First-principles data

formula; symmetry; functional; result
tetragonal Ir2CsSb2; I4/mmm; r2SCAN+rVV10; "Bader partial charge averaged over Cs sites 0.71 e; Bader partial charge averaged over Ir sites -0.66 e; Bader partial charge averaged over Sb sites 0.31 e"
hexagonal Y3O; P6322; DFT-r2SCAN; bulk elastic modulus 69 GPa
triclinic NbFeF6; P-1; DFT-HSE06; calculated minimum direct energy gap 2.32 eV
Ca3Ni6Si2; Im-3m; DFT-r2SCAN; "K/G 1.77; longitudinal acoustic velocity 5.95 km s⁻¹; shear wave velocity 3.38 km s⁻¹; average sound velocity 3.76 km s⁻¹; Debye characteristic temperature 450 K; lower limit of lattice thermal conductivity 1.1 W/(m·K)"